[BEEF-vdW] Ti2Ag5 (I4/mmm): density of states within about 0.2 eV of the Fermi level = 0.491 states/eV per atom
[r²SCAN] Zr5NbC2As2 (Amm2), on the lattice of Ti5NbC2As2 (remark: doubtful): density of states within about 0.2 eV of the Fermi level = 0.291 states/eV per atom
[r2SCAN+SOC] WAl5 (R32): density of states within about 0.2 eV of the Fermi level = 0.250 states/eV per atom
[MN15-L] ZrTa2Fe3 (P4/mmm), +2.4% biaxial strain in the (001) plane, other dimensions held: density of states within about 0.2 eV of the Fermi level = 0.638 states/eV per atom, spin polarisation near the Fermi level = 7.65 %, largest spin moment on one atom = 2.632 μB
[rev-vdW-DF2] VTi2S2Se4 (P3m1), on the lattice of TaTi2S2Se4: density of states within about 0.2 eV of the Fermi level = 0.411 states/eV per atom, spin polarisation near the Fermi level = -38.48 %, largest spin moment on one atom = 0.746 μB
[LDA+U] Fe3GeO4 (I-42m), at 6 GPa (remark: not the ground state): density of states within about 0.2 eV of the Fermi level = 0.357 states/eV per atom, spin polarisation near the Fermi level = -100 %, largest spin moment on one atom = 3.837 μB
[vdW-DF-cx] SrPtGe3 (I4mm), -3% biaxial strain in the (001) plane: density of states within about 0.2 eV of the Fermi level = 0.295 states/eV per atom
[r²SCAN] AuTaS3 (Cmcm): density of states within about 0.2 eV of the Fermi level = 0.025 states/eV per atom
[r²SCAN] FeCo3Pt2Ni2 (P-4m2), at 4 GPa: density of states within about 0.2 eV of the Fermi level = 0.627 states/eV per atom, spin polarisation near the Fermi level = -58.97 %, largest spin moment on one atom = 3.220 μB
[GGA-PBEsol] CuIn2Bi (R3m), +1.2% biaxial strain in the (0001) plane: density of states within about 0.2 eV of the Fermi level = 0.439 states/eV per atom, mean Fermi velocity = 9.102 10⁵ m/s, mean in-plane stress, positive in tension = 0.896 GPa
[r²SCAN] Cr6PdGa (Pm-3) (remark: doubtful: a missing or small moment may come from starting with too little spin, or none): density of states within about 0.2 eV of the Fermi level = 0.947 states/eV per atom
[GGA-PBEsol] Nb2SiC (P6_3/mmc): density of states within about 0.2 eV of the Fermi level = 0.361 states/eV per atom
[rVV10] SnReS2Se2 (Pm), at 4 GPa: density of states within about 0.2 eV of the Fermi level = 0.634 states/eV per atom
[HSE] Pt2MoTeSe5 (Cm): density of states within about 0.2 eV of the Fermi level = 0.122 states/eV per atom
[SOGGA] Sr4Cd5La (P4/mmm): density of states within about 0.2 eV of the Fermi level = 0.756 states/eV per atom
[optPBE-vdW] Zr4GaSi (I422): density of states within about 0.2 eV of the Fermi level = 0.786 states/eV per atom
[revTPSS] Nb2Co3Cu (R-3m), +1% biaxial strain in the (10-10) plane: density of states within about 0.2 eV of the Fermi level = 1.395 states/eV per atom
[GGA-PBEsol] MnCoPd2Ni2 (P2/m), +1.5% uniaxial strain along [010]: density of states within about 0.2 eV of the Fermi level = 1.131 states/eV per atom, spin polarisation near the Fermi level = -24.54 %, largest spin moment on one atom = 3.245 μB, energy relative to the unstrained cell = 1.539 meV/atom, uniaxial stress, positive in tension = 2.471 GPa
[TM] Fe3Ir (P4/mmm): density of states within about 0.2 eV of the Fermi level = 0.588 states/eV per atom, mean Fermi velocity = 3.483 10⁵ m/s, spin polarisation near the Fermi level = -6.50 %, largest spin moment on one atom = 2.755 μB
[OFR2] WPd2Au (R-3m): density of states within about 0.2 eV of the Fermi level = 0.806 states/eV per atom, mean Fermi velocity = 4.740 10⁵ m/s
[vdW-DF3-opt2] Ta3NbRu4 (I4/mmm), +1.6% uniaxial strain along [110]: density of states within about 0.2 eV of the Fermi level = 0.879 states/eV per atom
[DFT-LDA] K2TiFCl4 (P4/mmm): density of states within about 0.2 eV of the Fermi level = 0.615 states/eV per atom, spin polarisation near the Fermi level = 99.99 %, largest spin moment on one atom = 0.665 μB
[SG4] Zr2AlC MAX phase: density of states within about 0.2 eV of the Fermi level = 0.338 states/eV per atom
[GGA-PBEsol] Ti2InN MAX phase, +1.5% biaxial strain in the (0001) plane: density of states within about 0.2 eV of the Fermi level = 0.590 states/eV per atom, energy relative to the unstrained cell = 3.244 meV/atom, mean in-plane stress, positive in tension = 2.488 GPa
[GGA-PBEsol] Eu2AgAuAs2 (P-6m2), +2% uniaxial strain along [1-100]: density of states within about 0.2 eV of the Fermi level = 1.415 states/eV per atom, spin polarisation near the Fermi level = 96.51 %, largest spin moment on one atom = 6.574 μB, energy relative to the unstrained cell = 2.856 meV/atom, uniaxial stress, positive in tension = 2.093 GPa
[r²SCAN] Ti5Pd (P4/mmm), +1.6% uniaxial strain along [001], other dimensions held: density of states within about 0.2 eV of the Fermi level = 1.141 states/eV per atom, energy relative to the unstrained cell = 1.537 meV/atom, uniaxial stress, positive in tension = 2.603 GPa
[r²SCAN] Pd6Si (P4/mmm), at 2 GPa: density of states within about 0.2 eV of the Fermi level = 0.483 states/eV per atom
[r²SCAN] NbAgGe2 (P4/nmm): density of states within about 0.2 eV of the Fermi level = 0.315 states/eV per atom, shear modulus (Hill average) = 63.68 GPa, Young's modulus (Hill average) = 165.1 GPa, elastic constant C11 = 219.9 GPa, elastic constant C12 = 138.2 GPa, elastic constant C13 = 83.64 GPa
[LAK] PtCu3Al4 (Im-3m): density of states within about 0.2 eV of the Fermi level = 0.186 states/eV per atom
[vdW-DF3-opt1] Zr2Co2Ag (Immm): density of states within about 0.2 eV of the Fermi level = 0.925 states/eV per atom
[DFT-LDA] Ca2Fe2Ge2C (C2/m): density of states within about 0.2 eV of the Fermi level = 0.458 states/eV per atom
[MS-PBEl] rock salt NbC (Fm-3m), +1.6% biaxial strain in the (110) plane: density of states within about 0.2 eV of the Fermi level = 0.362 states/eV per atom, mean Fermi velocity = 8.167 10⁵ m/s, energy relative to the unstrained cell = 10.84 meV/atom, mean in-plane stress, positive in tension = 9.793 GPa